Calculated properties

Q: What does DFT (r2SCAN) give for yttrium thiophosphate (I4₁/acd)?
A: The calculated direct gap E_g^dir is 2.58 eV.

Q: What does DFT (r2SCAN) give for cesium scandium molybdate (P-3m1)?
A: The calculated direct gap E_g^dir is 4.13 eV.

Q: What does r2SCAN+rVV10 give for Cl₈Ga₂PbZr (P2/m)?
A: The calculated direct gap E_g^dir is 2.10 eV and the calculated energy gap including spin-orbit interaction is 2.04 eV.

Q: What does DFT (r2SCAN) give for Ca2NiN2 (I4/mmm)?
A: The calculated direct gap E_g^dir is 1.05 eV.